Within transition-state theory on HSE06-D3(BJ)//r²SCAN+rVV10, the etch step (*Si)2CH2 + H(g) → (*Si)CH3 + *Si• (H• breaking the C-Si back bond, from the C side; once the site has reacted with 1 H2) on 4H-SiC(000-1) surface with each topmost C atom terminated by one H atom (0.98 nm² cell) (remark: this method missed its lab check on barriers; a lower path may exist; for an etchant aimed at that atom, though a free one may go elsewhere; on the hexagonally stacked one of this polytype's two terraces; semilocal DFT tends to lower or remove radicals' barriers) is found to have a log base 10 of the number of barrier crossings per second per open site from the gas at 25 °C and 1 Torr of -2.1, a log base 10 of the number of barrier crossings per second per open site from the gas at 250 °C and 1 Torr of 1.0 and a log base 10 of the number of barrier crossings per second per open site from the gas at 600 °C and 1 Torr of 2.7.
Within transition-state theory on rev-vdW-DF2//r²SCAN+rVV10, the reaction O-H* + SiH2Cl2 → O-SiH2Cl* + HCl (first ligand exchange) on amorphous InGaZnO4 with 6.9 OH per nm² (1.16 nm² cell) (remark: r2SCAN+rVV10 missed its lab check on barriers; a higher saddle may lie on the way; one patch of a glass that a learned potential made) is found to have a decadic logarithm of the rate of passage over the barrier (s⁻¹ per empty site) starting from gas at 1 Torr and 100 °C of 4.4, a decadic logarithm of the rate of passage over the barrier (s⁻¹ per empty site) starting from gas at 1 Torr and 200 °C of 3.6, a decadic logarithm of the rate of passage over the barrier (s⁻¹ per empty site) starting from gas at 1 Torr and 300 °C of 3.2, a decadic logarithm of the rate of passage over the barrier (s⁻¹ per empty site) starting from gas at 1 Torr and 400 °C of 2.9, a log10 of the rate constant (s⁻¹) for reaction from the adsorbed state at 100 °C of 5.4 and a log10 of the rate constant (s⁻¹) for reaction from the adsorbed state at 200 °C of 7.1.